DFT results

compound; theory; remark; result
cubic BaZrO3 (110)/orthorhombic LaYO3 (001) junction, coincidence cell 2; r2SCAN+rVV10; -; "interface separation energy 2.80 J m-2; smallest cross-interface atomic separation 2.10 Å"
orthorhombic CaAg (010)/rhombohedral Cs2O (0001) junction; r2SCAN+rVV10; this method failed a lab check: work of separation; interface separation energy 0.230 J m-2
Fm-3m Ag(110) on Pmn21 Cu3AsS4(010); r2SCAN+rVV10; this method failed a lab check: work of separation; interface separation energy 1.17 J m-2
α-Ti3AlC2 (0001)/orthorhombic AlGaN2 (010) [wurtzite (10-10)] junction, coincidence cell 4; r2SCAN+rVV10; this method failed a lab check: work of separation; interface separation energy 3.39 J m-2
cubic Fe (110)/cubic FeCo (110) junction, coincidence cell 2; r2SCAN+rVV10; -; "interface separation energy 5.43 J m-2; smallest cross-interface atomic separation 2.43 Å; Φ(Fe) − Φ(FeCo) 0.0303 eV"
tetragonal WSi2 (110)/zinc-blende AlSb (111)B junction, coincidence cell 3; r2SCAN+rVV10; this method failed a lab check: work of separation; interface separation energy 1.89 J m-2
cubic NaBr (100)/rock-salt MgO (100) junction; r2SCAN+rVV10; -; "interface separation energy 0.259 J m-2; smallest cross-interface atomic separation 3.16 Å; interface dipole Δ -0.390 eV"
cubic ZnSe (110)/rhombohedral CsICl2 (01-12) junction; r2SCAN+rVV10; -; "interface separation energy 0.357 J m-2; smallest cross-interface atomic separation 2.53 Å; interface dipole Δ 0.706 eV"
P-3m1 TiSe2(0001) on F-43m ZnSe(100); r2SCAN+rVV10; this method failed a lab check: work of separation; interface separation energy 0.300 J m-2
cubic ScS (100)/trigonal Ta2C (01-11) junction, coincidence cell 2; r2SCAN+rVV10; -; "interface separation energy 1.64 J m-2; smallest cross-interface atomic separation 2.36 Å; Φ(ScS) − Φ(Ta2C) -1.71 eV"
tetragonal SnO2 (110)/hexagonal InGaO3 (10-12) junction; r2SCAN+rVV10; -; "interface separation energy 2.36 J m-2; smallest cross-interface atomic separation 1.99 Å; interface dipole Δ -0.658 eV"
fcc Al (111)/cubic CsBr (110) junction; r2SCAN+rVV10; this method failed a lab check: work of separation; interface separation energy 0.297 J m-2